According to DFT-PBEsol, the (010) monoclinic Ga2Al3P2As3 surface (space group Cm, monoclinic) (4.0 Å thick film) has an E_surf of 0.67 J/m2.
According to MACE-MPA-0 (machine-learned potential), Ni2InSb (space group Pmn21) has a G_VRH of 26.78 GPa and a Hill-averaged Young's modulus of 73.31 GPa.
At the DFT-PBEsol level, the (101) CuAl2-type Zr2Rh surface (4.2 Å thick film) shows a calculated electronic band gap of 0.00 eV. Experimentally, bulk Zr2Rh (I4/mcm) has a band gap of 0 eV (a metal, no gap).
According to DFT-PBEsol, the (100) monoclinic Mn2Fe2Co surface (space group C2/m, monoclinic) (5.7 Å thick film) has a DOS within ~0.2 eV of EF of 1.372 states/eV per atom, a spin polarization near the Fermi level of 22.39 % and a largest on-site spin moment of 2.857 μB.
At the DFT-PBEsol level, the (11-20) rhombohedral K4PtNi surface (space group R-3m, rhombohedral) (5.3 Å thick film) shows a mean nearest-neighbour distance of 3.103 angstrom, a height difference between the highest and lowest nuclei in the film of 2.946 angstrom and a shortest interatomic distance of 3.087 angstrom.
At the r2SCAN+rVV10 level, a neutral V-on-Hf antisite in Hf2TiVO8 (space group P2/m) (24-atom cell) shows a net spin magnetic moment per cell of 3 μB and a largest on-site spin moment of 1.054 μB.
According to DFT-r2SCAN, the (11-20) rhombohedral TiCrC2 surface (space group R-3m, rhombohedral) (7.3 Å thick film) has an E_surf of 2.98 J/m2.
At the DFT (LDA) level, a sheet of hexagonal InS (space group P6_3/mmc, hexagonal) (1 monolayer) shows an ionization potential of 6.60 eV.
According to DFT-PBEsol, the (100) surface of PtCu6 (space group C2/m) (12.9 Å film) (remark: doubtful: it includes the strain energy of another functional's geometry) has an E_surf of 1.70 J/m2.
At the DFT-r2SCAN level, the (110) cubic Rb2SiF6 surface (space group Fm-3m, cubic) (9.2 Å thick film) shows an electron affinity χ of 0.89 eV.
According to r2SCAN+rVV10, a sheet of trigonal TiS2 (space group P-3m1, trigonal) (layer count 4) has a workfunction of 5.96 eV.
At the DFT-PBEsol level, Al substituting for Si (site 2 of 2) in GeSi2N4 (space group Cc) (1 in 8) shows a cell parameter a of 6.553 angstrom, a lattice parameter b of 9.388 angstrom, a c-axis length of 5.711 angstrom, an average distance from the dopant site to its 4 nearest neighbors of 1.879 angstrom and a relative change in volume per atom of 1.485 %.